Task: estimate the r²SCAN+rVV10 result for BiAsTeSe2 in R3m, no. 160.
Answer: specific isochoric heat capacity cv at T = 298 K 0.214 kJ/(kg K)

Q: What does r2SCAN give for Ba2Cd(BO3)2 in C2/m?
A: The specific isochoric heat capacity cv at T = 298 K is 0.385 kJ/(kg K).

Task: estimate the r2SCAN result for BiMgO3 in R3, no. 146.
Answer: specific isochoric heat capacity cv at T = 298 K 0.358 kJ/(kg K)

Task: estimate the r2SCAN result for KBi2CuS4 in Cmc2_1, no. 36.
Answer: specific isochoric heat capacity cv at T = 298 K 0.293 kJ/(kg K)

Q: What does r2SCAN give for CsCN7 in P2_12_12_1, no. 19?
A: The specific isochoric heat capacity cv at T = 298 K is 0.527 kJ/(kg K).

Q: What does r2SCAN give for TiRhAs in F-43m?
A: The specific isochoric heat capacity cv at T = 298 K is 0.304 kJ/(kg K).

Task: estimate the r²SCAN+rVV10 result for HfSeS in P3m1, no. 156.
Answer: specific isochoric heat capacity cv at T = 298 K 0.240 kJ/(kg K)

Q: What does r2SCAN give for ZnB2O4 in C2/c, no. 15?
A: The specific isochoric heat capacity cv at T = 298 K is 0.633 kJ/(kg K).

Task: estimate the r2SCAN result for Cr2VSe4 in C2/m.
Answer: specific isochoric heat capacity cv at T = 298 K 0.346 kJ/(kg K)

Q: What does r2SCAN give for CrTiVSe4 in Cm, no. 8?
A: The specific isochoric heat capacity cv at T = 298 K is 0.350 kJ/(kg K).

Task: estimate the r²SCAN+rVV10 result for K2Bi8Se13 in C2/m, no. 12.
Answer: specific isochoric heat capacity cv at T = 298 K 0.202 kJ/(kg K)

Task: estimate the r²SCAN+rVV10 result for Hg2SiTe4 in I-4.
Answer: specific isochoric heat capacity cv at T = 298 K 0.178 kJ/(kg K)